Computed values

formula & space group & case & method & remark & result \\
\hline
tetragonal barium iron arsenide & - & neutral missing Ba atom, 25-atom supercell, referenced to the pure elements & LDA & doubtful: it includes the strain energy of another functional's geometry & defect formation energy 3.4 eV \\
copper thiogallate & R3̄m, rhombohedral & substitutional Ge impurity at the Ga site, 1/7 substitution & vdW-DF & - & density of states within about 0.4 eV of the Fermi level 0.359 states/eV per atom \\
HfTiS4 & - & neutral Hf-on-Ti antisite in a sheet, 36-atom cell, from the pure elements & PBE & - & defect formation energy -0.9 eV \\
SnGeO4 & I41/a & (001) surface, 10.7 Å film & HSE06@PBE & - & calculated band gap 3.0 eV \\